Computed values

Q: What does r2SCAN meta-GGA give for an O atom (bonded to 3 Ga; 2.53 Å from the defect) at interstitial H (charge -1; as a hydroxyl; nearest metals Ga at 2.4 Å, Ga at 2.4 Å, Ga at 2.6 Å, Ga at 2.9 Å and Ga at 3.0 Å) in amorphous Ga-Zn oxide (Ga:Zn = 2:1) (remark: such values missed their lab check; a learned potential made the glass; metals trap two of the electrons; includes a lasting rearrangement of the glass)?
A: The ¹⁷O C_Q is 5.70 MHz and the ηQ is 0.08.

Q: What does HSE06 on r²SCAN geometries give for an O atom (bonded to 2 In and 1 Ga at 1.82 to 2.13 Å) in amorphous In-Ga-Zn-O (In:Ga:Zn = 2:3:1) (defect-free, quenched sample 6) (remark: such values missed their lab check; a learned potential made the glass)?
A: The ¹⁷O C_Q is 4.50 MHz.

Q: What does HSE06 on r²SCAN geometries give for an O atom (bonded to 2 In and 1 Ga; 3.55 Å from the defect) at interstitial H (charge +1; as a hydroxyl; nearest metals Ga at 2.3 Å, In at 2.5 Å, Zn at 2.5 Å, In at 2.8 Å and In at 3.4 Å) in amorphous InGaZnO4 (remark: such values missed their lab check; a learned potential made the glass; includes a lasting rearrangement of the glass)?
A: The ¹⁷O C_Q is 5.25 MHz.

Task: estimate the HSE06 on r²SCAN geometries result for an O atom (bonded to 3 In and 1 Zn; 2.64 Å from the defect) at an O vacancy holding one H (charge +1; as H on metal; the missing O was bonded to 4 In; nearest metals In at 1.9 Å, In at 2.1 Å, In at 2.4 Å, In at 2.6 Å and In at 3.3 Å) in non-crystalline In-Zn oxide of metal composition In:Zn = 2:1 (remark: such values missed their lab check; a learned potential made the glass).
Answer: ¹⁷O C_Q 5.17 MHz

Q: What does HSE06 on r²SCAN geometries give for an O atom (bonded to 4 Zn at 1.95 to 2.06 Å) in non-crystalline Ga-Zn oxide of metal composition Ga:Zn = 1:1 (defect-free, quenched sample 7) (remark: such values missed their lab check; a learned potential made the glass)?
A: The ¹⁷O C_Q is -1.46 MHz.

Q: What does r2SCAN meta-GGA give for an O atom (bonded to 1 In and 2 Ga; 3.56 Å from the defect) at interstitial H (charge -1; as a hydroxyl; nearest metals Ga at 2.5 Å, Ga at 2.7 Å, In at 2.7 Å, In at 2.7 Å and Zn at 2.8 Å) in amorphous In-Ga-Zn oxide (In:Ga:Zn = 1:4:1) (remark: such values missed their lab check; a learned potential made the glass; metals trap two of the electrons, and in HSE06 such forms are almost never as stable as charge +1; includes a lasting rearrangement of the glass)?
A: The ¹⁷O C_Q is 4.37 MHz and the ηQ is 0.49.

Q: What does HSE06 on r²SCAN geometries give for an O atom (bonded to 3 Zn; 3.73 Å from the defect) at interstitial H (charge -1; as a hydroxyl; nearest metals Zn at 2.6 Å, In at 2.6 Å, In at 2.9 Å, In at 2.9 Å and In at 3.0 Å) in amorphous In-Ga-Zn-O (In:Ga:Zn = 2:1:2) (remark: such values missed their lab check; a learned potential made the glass; it may ionize in a larger cell; metals trap two of the electrons, and in HSE06 such forms are almost never as stable as charge +1)?
A: The ¹⁷O C_Q is 3.44 MHz.

Task: estimate the HSE06 on r²SCAN geometries result for an O atom (bonded to 1 Ga and 2 Zn at 1.80 to 1.92 Å) in amorphous In-Ga-Zn-O (In:Ga:Zn = 3:2:1) (defect-free, quenched sample 5) (remark: such values missed their lab check; a learned potential made the glass).
Answer: ¹⁷O C_Q 5.61 MHz